DFT results

At the DFT-r2SCAN level, an O atom (neighbours Ga at 1.90 Å (which has 4 O), Zn at 1.96 Å (5 O), In at 2.07 Å (4 O); 2.66 Å from the defect) at an O vacancy (charge 0; the missing O was bonded to 4 In; nearest metals In at 2.0 Å, In at 2.1 Å, In at 2.5 Å, In at 2.5 Å and Ga at 3.5 Å) in amorphous InGaZnO4 of low density (5.53 g/cm³) (remark: such values missed their lab check; a learned potential made the glass) shows an oxygen-17 quadrupolar coupling C_Q of 4.14 MHz and a quadrupole asymmetry parameter η of 0.52.